Simulation summary

Within r²SCAN, Sr2ZnPtO6 [No. 14] is found to have a mean Bader charge (Sr) of 1.64 e, a mean Bader charge (Zn) of 1.44 e, a mean Bader charge (Pt) of 1.92 e and a mean Bader charge (O) of -1.11 e. Within r²SCAN, BaZn6Ge2 [No. 123] is found to have a reflectance (450 nm) of 66 %, a reflectance (550 nm) of 59 %, a reflectance (633 nm) of 58 % and a reflectance (650 nm) of 58 %. Within r2SCAN+rVV10, MgIn2Te4 [No. 121] is found to have an elastic constant (C11) of 42.9 GPa, an elastic constant (C12) of 28.4 GPa, an elastic constant (C13) of 21.2 GPa, an elastic constant (C33) of 36.5 GPa, an elastic constant (C44) of 19.0 GPa and an elastic constant (C66) of 25.2 GPa. Within r²SCAN, Ge11Si18P3 [No. 1] is found to have a formation energy of 0.05 eV per atom. SrPdIn4 [Cmcm] was studied in r²SCAN, where its permittivity at 633 nm (ε1) equals -16 and its permittivity at 633 nm (ε2) equals 19. Within HSE06, Cs2SeBr4 [I4/mmm] is found to have a calculated least direct gap of 2.95 eV and a calculated band gap with spin-orbit coupling of 2.88 eV. Ba2Ir2In [No. 71] was studied in r²SCAN, where its mean interband ε2 from 800 to 2500 nm equals 21. Within r²SCAN, Nb3Au [No. 123] is found to have an electrons per atom (filled shells, Nb 4d) of 4.3, a band centre from the Fermi level (filled shells, Nb 4d) of -1.95 eV, an electrons per atom (filled shells, Au 5d) of 9.5 and a band centre from the Fermi level (filled shells, Au 5d) of -5.33 eV. Within r2SCAN+U shifted to the HSE06 gap, Cs3WF7 [P4/mbm] is found to have a refractive index at long wavelengths of 1.57, an electronic permittivity of 2.47, a refractive index at 589 nm of 1.59, a birefringence at long wavelengths of 0.002, a birefringence at 589 nm of 0.003 and an onset of direct absorption at 1 per μm of 5.94 eV. NaNb2PS10 [No. 15] was studied in r2SCAN+rVV10, where its electrons per atom (filled shells, Nb 4d) equals 4.0, its electrons per atom (filled shells, P 3p) equals 2.8, its electrons per atom (filled shells, S 3p) equals 4.4 and its band centre from the valence band top (filled shells, S 3p) equals -3.59 eV. Sr2Rh3Sb2 [No. 12] was studied in r²SCAN, where its interband ε2 (3 eV) equals 9.3 and its interband ε2 (5 eV) equals 5.2. BaAu2Bi2 [No. 11] was studied in r2SCAN+rVV10, where its nearest neighbours (Au–Bi) equals 2.79 Å and its nearest neighbours (Ba–Au) equals 3.37 Å.